## amorphous InGaZnO4 (a-InGaZnO4), O atom (bonded to 1 In, 1 Ga and 2 Zn; 2.98 Å from the defect) at an O vacancy holding one H (charge +1; as H on metal; the missing O was bonded to 2 Ga and 1 Zn; nearest metals Ga at 1.8 Å, Zn at 2.0 Å, Ga at 2.8 Å, In at 2.9 Å and In at 3.4 Å)
r²SCAN results
remark: not checked against measurements; a learned potential made the glass; includes a lasting rearrangement of the glass; without the cell's charged background, about 0.2 eV higher per unit of positive charge; with the core hole its sign may differ
initial-state O 1s core-level shift (CLS) from the mean O binding energy in the defect-free film: 0.57 eV
initial-state O 1s core-level binding energy shift relative to the same atom in the defect-free structure: 0.12 eV